Calculated properties

tetragonal intermetallic TiW2Mn (P4/nmm, tetragonal), -1.2% biaxial strain in the (001) plane by GGA-PBEsol => volume 14.1 Å³ per atom
tetragonal intermetallic Mo4IrRhNi2 (P4/mmm, tetragonal) by HSE06 => theoretical band gap 0.00 eV
trigonal barium tin telluride Ba2SnTe3 (P-3m1, trigonal) by LDA => bulk modulus 43 GPa
TiCoPtAl (F-43m) by r²SCAN => theoretical band gap 0.00 eV
rhombohedral intermetallic Ru2RhNi2Ti5 (R-3m, rhombohedral) by SevenNet-l3i5 (machine-learned potential) => volume 14.5 Å³ per atom
tetragonal intermetallic Ti2In3 (P4/m, tetragonal) by HSE06 => bulk modulus 98 GPa
monoclinic C7H3AtN4 (P2_1, monoclinic), at 1.5 GPa by r²SCAN+D4 (remark: doubtful) => mean electron effective mass 6.30 electron masses
rhombohedral titanium gallium bromide TiGaBr6 (R-3, rhombohedral) by HSE06 => elastic constant C33 56.59 GPa, elastic constant C44 22.43 GPa, Poisson's ratio (Hill average) 0.162, longitudinal speed of sound in a polycrystal 3.179 km/s, transverse speed of sound in a polycrystal 2.019 km/s, elastic Debye temperature 218.9 K
Y2Pt3Pd3 (Pmmm) by WC => density of states within about 0.2 eV of the Fermi level 0.721 states/eV per atom
Ti4TaC5 (I4/m), at 5 GPa by TM => density of states within about 0.2 eV of the Fermi level 0.212 states/eV per atom
monoclinic Pb3Be3S2Se4 (Cm, monoclinic), +1.5% uniaxial strain along [010] by DD-r²SCANH => theoretical band gap 1.83 eV
orthorhombic Cd3STe2 (Imm2, orthorhombic), -1% biaxial strain in the (001) plane by LDA => hole mass (harmonic mean over directions) 0.130 m_e, energy relative to the unstrained cell 0.907 meV/atom, mean in-plane stress, positive in tension -0.473 GPa
trigonal Zn2In2S2Se3 (P-3m1, trigonal) by PET-MAD-S 1.6+D3(BJ) (machine-learned potential) => lowest optical phonon at the zone centre (negative if imaginary) -80.35 cm⁻¹
monoclinic intermetallic Pt2CoNiAl6 (Pm, monoclinic) by GGA-PBEsol => density of states within about 0.2 eV of the Fermi level 0.315 states/eV per atom
rhombohedral hafnium zirconium vanadium selenide HfZrVSe6 (R3, rhombohedral) by r²SCAN+D3(BJ) => density of states within about 0.2 eV of the Fermi level 0.364 states/eV per atom, spin polarisation near the Fermi level 70.74 %, largest spin moment on one atom 1.467 μB
SrPd2SnP (I4mm) by GGA-PBEsol => volume 20.1 Å³ per atom